## CNb₆S₇ [P1], near pair
HSE06 results
theoretical energy of the lowest unoccupied state relative to the highest occupied state: 0.000 eV

## Al2MnWO8 [Cmmm]
LDA results
theoretical energy of the lowest unoccupied state relative to the highest occupied state: 0.189 eV

## Cu₄Hg₂ISn₂Te₇ [P1], near pair
LDA results
theoretical energy of the lowest unoccupied state relative to the highest occupied state: 0.000 eV

## Ge₁₀SiSn₅ [P3m1], neutral interstitial Sn (Snᵢ), supercell size: 48 atoms
HSE06 results
theoretical energy of the lowest unoccupied state relative to the highest occupied state: 0.000 eV

## CsB2TaO6 [Pmn21], P substituting for O (site 1 of 4), 1 in 24
SCAN+rVV10 results
theoretical energy of the lowest unoccupied state relative to the highest occupied state: 0.741 eV

## MgTe₆Zn₅ [P3m1], As substitutional on Te (AsTe) (site 5 of 6), 1 out of 18
HSE06 results
theoretical energy of the lowest unoccupied state relative to the highest occupied state: 0.000 eV

## 2H-CuO₂Y, Si substitutional on Cu (SiCu), 1 out of 8
PBEsol results
theoretical energy of the lowest unoccupied state relative to the highest occupied state: 0.000 eV

## Mo8Ga40Ge [R-3], neutral B interstitial, 49-atom cell
HSE06 results
theoretical energy of the lowest unoccupied state relative to the highest occupied state: 0.000 eV

## InN [F4̄3m], Se substitutional on In (SeIn), 1 out of 16
HSE06 results
theoretical energy of the lowest unoccupied state relative to the highest occupied state: 0.000 eV

## La2CrO6 [C2/c], F substituting for O (site 3 of 3), 1 in 24
r2SCAN+rVV10 results
theoretical energy of the lowest unoccupied state relative to the highest occupied state: 0.106 eV

## In₃Sc₂Se₆Y [C2/m], Pb substitutional on In (PbIn) (site 1 of 2), 1 out of 9
r2SCAN+rVV10 results
theoretical energy of the lowest unoccupied state relative to the highest occupied state: 0.057 eV

## GeSb₄Se₄ [P3̄m1]
r2SCAN+rVV10 results
theoretical energy of the lowest unoccupied state relative to the highest occupied state: 0.000 eV

## TaP [I41md], Sc substituting for Ta, 1 in 18
BLYP results
theoretical energy of the lowest unoccupied state relative to the highest occupied state: 0.000 eV

## Al₅AsP₂Sb₂ [Cm], neutral P vacancy (VP) (site 1 of 2), supercell size: 30 atoms
r2SCAN+D3(BJ) results
theoretical energy of the lowest unoccupied state relative to the highest occupied state: 0.000 eV

## CGeSi₈ [Cm], neutral C vacancy (VC), supercell size: 60 atoms
HSE06 results
theoretical energy of the lowest unoccupied state relative to the highest occupied state: 0.000 eV

## Sn2As2Te5 [P-3m1]
r2SCAN+rVV10 results
theoretical energy of the lowest unoccupied state relative to the highest occupied state: 0.165 eV